Calculated properties

Zn2NpO2(PO4)2 (C2/m) | r2SCAN | ΔEf: -2.42 eV atom⁻¹